Calculations on As₂Ba₃O₅Pa₂ (I4/mmm, tetragonal) with r2SCAN shifted to the HSE06 gap yield a theoretical energy difference ΔE (absorption onset minus band gap) of 0.59 eV, a photon energy at which the direct absorption coefficient reaches 10 μm⁻¹ of 2.49 eV, a coefficient of direct absorption for 589 nm light of 0.74 per μm and a η_max of an ideal 0.5 μm thick solar cell (direct transitions only) of 18.1 %.
With r2SCAN+rVV10 shifted to the HSE06 gap, we obtain for BrSbTe (P3m1, trigonal) a theoretical energy difference ΔE (absorption onset minus band gap) of 0.31 eV, a photon energy at which the direct absorption coefficient reaches 10 μm⁻¹ of 1.99 eV, a coefficient of direct absorption for 589 nm light of 13 per μm and a η_max of an ideal 0.5 μm thick solar cell (direct transitions only) of 25.8 %.